Simulation summary

formula; symmetry; method; remark; result
CdHg3Se2Te2; Cmm2; Stillinger-Weber (force field); -; volume 30.8 Å³/atom
cubic SnPdYLi; #216; MVS; doubtful: the gap is so narrow that the bands may be inverted; harmonic mean of the directional hole effective masses 0.195 m_e
monoclinic RhRb4O4; #12; PBEsol+SOC; -; net magnetization 0.33 Bohr magnetons per atom
Zn5SSe3Te; R3m; PET-OMAD-S (machine-learned potential); -; volume 18.6 Å³/atom